LDA predicts that a GaAlNAs(11-20) slab in P3m1 (7.1 Å thick film) has a calculated smallest direct gap of 0.845 eV.
rev-vdW-DF2 predicts that an isolated sheet of W2MoS5Se in Cm (2-layer) has a calculated smallest direct gap of 1.576 eV.
GGA-PBE predicts that GeSi2 in Imma has a calculated smallest direct gap of 0.940 eV.
GGA-PBEsol predicts that a 4H-SiC(10-10) slab (5.3 Å layer with hydrogen surface passivation) has a calculated smallest direct gap of 3.035 eV. When bulk SiC (3C, F-43m) is measured, the smallest direct gap is 6.0 eV (298 K).
HSE06@PBE predicts that an isolated sheet of ordered In0.5Ga0.5S in R3m (1L nanosheet) has a calculated smallest direct gap of 2.847 eV.
B3LYP gives an isolated sheet of zirconium tin sulfide (ZrSnS4) in P2/m (3-layer) a calculated smallest direct gap of 2.066 eV.
GGA-PBE gives the (110) surface of LiSi2N3 in Cmc21 (13.8 Å film) a calculated smallest direct gap of 3.846 eV.
HSE06 predicts that an Al3BAs4(11-20) slab in R3m (3.8 Å thick film) has a calculated smallest direct gap of 2.406 eV.
HSE06@PBE gives a (1 1 0)-oriented surface of zinc oxide (ZnO) in F-43m (8.1 Å thick film) a calculated smallest direct gap of 2.880 eV. In experiments on bulk ZnO (zinc blende, F-43m), the band gap is 3.27 eV.
HSE06 gives a (11-20)-oriented surface of lead tin selenide (PbSnSe2) in R-3m (17.3 Å thick film) a calculated smallest direct gap of 0.992 eV.
GGA-PBE predicts that a (0 0 1)-oriented surface of galena (PbS) in Fm-3m (11.8 Å thick film) has a calculated smallest direct gap of 1.267 eV. Measurements on bulk PbS (rocksalt, Fm-3m) find a smallest direct gap of 0.41 eV (300 K, direct).
HSE06@PBE predicts that a wurtzite AlSb(10-10) slab (11.4 Å thick film) has a calculated smallest direct gap of 1.695 eV. Experiment gives bulk AlSb (F-43m) a smallest direct gap of 2.15 eV.
PBE0@PBE predicts that an isolated sheet of Hf3ZrS4Se4 in P3m1 (2-layer) has a calculated smallest direct gap of 2.103 eV.
r²SCAN predicts that a CuBiOTe(1 0 0) slab in P4/nmm (4.1 Å thick film) (remark: doubtful: the gap is so narrow that the bands may be crossed or inverted) has a calculated smallest direct gap of 0.771 eV.
PBE+D3(BJ) gives an ordered Sn0.25Si0.25Ge0.5(11-20) slab in R3m (8.2 Å layer with hydrogen surface passivation) a calculated smallest direct gap of 1.153 eV.
HSE03 predicts that GeSb2Se4 in R3m has a calculated smallest direct gap of 0.422 eV.